DFT results

SmAu2Ge2 (space group I4/mmm) | DFT (r2SCAN) | formation energy -0.58 eV per atom
HfAuCuIn (space group F-43m) | vdW-DF3-opt2 | formation energy -0.28 eV per atom
LuScTa2N4O2 (space group Fmm2) | r²SCAN+rVV10 (remark: doubtful: it includes the strain energy of another functional's geometry) | formation energy -2.08 eV per atom
CIN (space group P4/nmm) | r²SCAN+rVV10 | formation energy 0.44 eV per atom [experiment: CIN (R3m): formation enthalpy 38.3 kcal/mol (298 K, alkaline hydrolysis calorimetry)]